First-principles data

Calculations on Mg2TiPd9 [P4/mmm] with DFT (r2SCAN) yield a density of states N(E) averaged over approximately EF ± 0.4 eV of 0.797 states/eV per atom.
With DFT (PBEsol), we obtain for YHf2Rh3 [P4/mmm] a density of states N(E) averaged over approximately EF ± 0.4 eV of 0.745 states/eV per atom.
Calculations on In5NAs4 [Imm2] with DFT-LDA yield a density of states N(E) averaged over approximately EF ± 0.4 eV of 0.062 states/eV per atom.
Calculations on substitutional copper on the chromium site in hexagonal dichromium nitride (on 1 of 18 sublattice sites) with DFT (r2SCAN) yield a density of states N(E) averaged over approximately EF ± 0.4 eV of 0.973 states/eV per atom.
With DFT (PBEsol), we obtain for a neutral missing copper atom in Ca5Cu2Cd [I4/mcm] (supercell size: 32 atoms) a density of states N(E) averaged over approximately EF ± 0.4 eV of 0.757 states/eV per atom.
Calculations on a neutral palladium antisite on the sulfur site in Pd6S [P-31c] (supercell size: 42 atoms) with DFT (r2SCAN) yield a density of states N(E) averaged over approximately EF ± 0.4 eV of 0.715 states/eV per atom.
Calculations on substitutional mercury on the aluminum site in Ti3Co4Al [P4/mmm] (on 1 of 4 sublattice sites) with DFT (PBEsol) yield a density of states N(E) averaged over approximately EF ± 0.4 eV of 0.877 states/eV per atom, a spin polarization near EF of 14.60 % and a maximum atom-resolved spin moment of 0.602 Bohr magnetons.
With hybrid DFT (HSE06), we obtain for substitutional platinum on the aluminum site in Co2AlSi2 [P-3m1] (on 1 of 6 sublattice sites) a density of states N(E) averaged over approximately EF ± 0.4 eV of 0.295 states/eV per atom.
With DFT-LDA, we obtain for Ag4Zn2Al [Cmmm] (remark: doubtful) a density of states N(E) averaged over approximately EF ± 0.4 eV of 0.273 states/eV per atom.
With hybrid DFT (HSE06), we obtain for a neutral palladium antisite on the yttrium site in Y3PtPd2Sn3 [P31m] (supercell size: 27 atoms) a density of states N(E) averaged over approximately EF ± 0.4 eV of 0.388 states/eV per atom.
Calculations on Ni13Cu3 [Amm2] with BEEF-vdW yield a density of states N(E) averaged over approximately EF ± 0.4 eV of 1.375 states/eV per atom, a spin polarization near EF of -59.41 % and a maximum atom-resolved spin moment of 0.582 Bohr magnetons.
With DFT-LDA, we obtain for a neutral missing antimony atom (next to 3 Sn) in BaGaSnSb3 [P21/m] (supercell size: 24 atoms) a density of states N(E) averaged over approximately EF ± 0.4 eV of 0.304 states/eV per atom.
Calculations on FePd2Ni5 [I4/mmm] with optPBE-vdW yield a density of states N(E) averaged over approximately EF ± 0.4 eV of 1.089 states/eV per atom, a spin polarization near EF of -45.87 % and a maximum atom-resolved spin moment of 2.836 Bohr magnetons.
Calculations on Ge substituting for Sn in La4SnSb2 [I-42d] (1 in 4) with DFT (PBEsol) yield a density of states N(E) averaged over approximately EF ± 0.4 eV of 0.851 states/eV per atom.
With mBEEF, we obtain for a neutral missing silicon atom (site 7 of 8) in SnSi8C [Cm] (supercell size: 30 atoms) a density of states N(E) averaged over approximately EF ± 0.4 eV of 0.288 states/eV per atom.
With HISS, we obtain for a neutral arsenic self-interstitial in Ti4As3 [I-43d] (supercell size: 28 atoms) a density of states N(E) averaged over approximately EF ± 0.4 eV of 0.472 states/eV per atom.
With DFT (r2SCAN), we obtain for Ta2Ti3Ru7 [P3m1] a density of states N(E) averaged over approximately EF ± 0.4 eV of 1.041 states/eV per atom.
With hybrid DFT (HSE06), we obtain for Cs2TaClBr5 [I4mm] a density of states N(E) averaged over approximately EF ± 0.4 eV of 0.403 states/eV per atom.
With r2SCAN+D3(BJ), we obtain for substitutional indium on the vanadium site in 1T-vanadium diselenide (on 1 of 9 sublattice sites) a density of states N(E) averaged over approximately EF ± 0.4 eV of 0.540 states/eV per atom and a spin polarization near EF of 61.89 %.
With HISS, we obtain for Cu substituting for Rh in Ti5Rh3 [Im-3m] (1 in 12) a density of states N(E) averaged over approximately EF ± 0.4 eV of 0.686 states/eV per atom.
With SG4, we obtain for a neutral missing titanium atom in ZrTi3N [Pm-3m] (supercell size: 40 atoms) a density of states N(E) averaged over approximately EF ± 0.4 eV of 1.047 states/eV per atom.
Calculations on Ba4SrGaAl5 [P-6m2] with DFT (r2SCAN) yield a density of states N(E) averaged over approximately EF ± 0.4 eV of 0.653 states/eV per atom.
Calculations on Pd5AuIn6 [P2/m] with hybrid DFT (HSE06) yield a density of states N(E) averaged over approximately EF ± 0.4 eV of 0.263 states/eV per atom.
With DFT-LDA, we obtain for TiAgCu4 [F-43m] a density of states N(E) averaged over approximately EF ± 0.4 eV of 0.621 states/eV per atom.
Calculations on substitutional cobalt on the iridium site in IrSn2 [Fm-3m] (on 1 of 8 sublattice sites) with SCAN yield a density of states N(E) averaged over approximately EF ± 0.4 eV of 0.439 states/eV per atom.
Calculations on Pt substituting for Pd in Sc3Pd2Zn7 [C2/m] (1 in 6) with N12 yield a density of states N(E) averaged over approximately EF ± 0.4 eV of 0.778 states/eV per atom.
With hybrid DFT (HSE06), we obtain for substitutional molybdenum on the tantalum site in tantalum digermanide [P3212] (on 1 of 9 sublattice sites) a density of states N(E) averaged over approximately EF ± 0.4 eV of 0.252 states/eV per atom.
Calculations on ZrTaNb2 [P4/mmm] with DFT (PBEsol) yield a density of states N(E) averaged over approximately EF ± 0.4 eV of 1.470 states/eV per atom.
Calculations on La2Cu2O5 [Pbam] with hybrid DFT (HSE06) yield a density of states N(E) averaged over approximately EF ± 0.4 eV of 0.176 states/eV per atom.
Calculations on substitutional cobalt on the iridium site (site 2 of 2) in Zr4MoIr3 [I4/mmm] (on 1 of 12 sublattice sites) with DFT (PBEsol) yield a density of states N(E) averaged over approximately EF ± 0.4 eV of 0.519 states/eV per atom, a spin polarization near EF of 1.38 %, a net spin magnetization integrated over the cell of 0.401 Bohr magnetons and a maximum atom-resolved spin moment of 0.398 Bohr magnetons.
With DFT (PBEsol), we obtain for substitutional vanadium on the titanium site in Zr3Ti2Sb3 [P63/mcm] (on 1 of 8 sublattice sites) a density of states N(E) averaged over approximately EF ± 0.4 eV of 0.922 states/eV per atom.
With rMS-RPBEl, we obtain for substitutional cadmium on the magnesium site in MgLaPt2Al2 [P-3m1] (on 1 of 6 sublattice sites) a density of states N(E) averaged over approximately EF ± 0.4 eV of 0.538 states/eV per atom.